DFT results

* Co₆Zn₃SnPb₂ (Immm): DFT (PBEsol) energy relative to the composition-weighted average of Co₂ZnSn and Co₂ZnPb in their Fm-3m forms 1.438 meV per atom, ν (Hill average) 0.402, polycrystalline longitudinal elastic wave velocity vl 4.288 km/s, vt (polycrystal) 1.734 km/s, Debye temperature derived from elastic moduli 245.9 K